Simulation summary

W2Pt2S3Se5 [Pm] was studied in HSE06, where its calculated VBM–CBM gap equals 0.00 eV.
Within r2SCAN+D3(BJ), C26H26I2N2S3 [P-1] is found to have a calculated VBM–CBM gap of 1.05 eV.